First-principles data

Formula	Case	Functional	Remark	Result
P atom on the Si site of a Si dangling bond backed by three N, near the interface of Si₃N₄ on the polar faces of Al₀.₂₅Ga₀.₇₅N	1.0 Å deep in a-Si₃N₄ on N-face Al₀.₂₅Ga₀.₇₅N (000-1), interface 2	r²SCAN	one site in one model; a metastable level in HSE06; the defect moves or rebonds away from this site; the same calculation in HSE06 missed its lab check	trap energy ET − EV for the +2/+1 transition, with respect to the Al₀.₂₅Ga₀.₇₅N valence band 1.33 eV
m-HfO₂	Nb–Sc complex (Nb_Hf–Sc_Hf), ground-state structure at each charge state q	r²SCAN	the supercell may bias an open shell's anisotropy; not checked against measurements	lowest eigenvalue of the elastic dipole tensor in charge state -1, with the Fermi level at the VBM (positive for lattice expansion) -3.8 eV; middle principal elastic dipole moment at charge -1, Fermi level at VBM (sign convention: positive expands the crystal) -1.3 eV; largest elastic dipole eigenvalue at charge -1, Fermi energy at the valence-band maximum (positive if the lattice expands) 2.7 eV
Ar transport along the Σ11 (113)/[1-10] symmetric tilt grain boundary in face-centred cubic Rh	-	GGA-PBEsol	the same calculation in r2SCAN missed its lab check	energy barrier for migration along [1-10] of the pair formed by Ar on a Rh site and a Rh vacancy 2.49 eV; energy barrier for migration along [33-2] of the pair formed by Ar on a Rh site and a Rh vacancy 3.13 eV
bare TiN(100) surface with no adsorbates	band of the Ti-O stretch of O bonded to Mo and Ti (the lower in wavenumber of 2 such; one mode per cell) at the reacting site after the step MoO2Cl2 → MoO2Cl* + Cl*, 1.2 nm² supercell	r2SCAN+rVV10	the product may have lower forms	⟨d⟩ of the stretching bonds 1.993 Å; longitudinal Cartesian force constant between the bonded atoms 6.6 eV/Å²